Compound	Space group	Method	Result
Er2Pt	Pnma	DFT (r2SCAN)	mass per unit volume 12.24 g/cc; N(EF) 0.84 per eV per atom
hexagonal Br2 F1 Rb1	P6₃/mmc	DFT (r2SCAN)	mass per unit volume 3.09 g/cc; energy relative to competing phases 25 meV atom⁻¹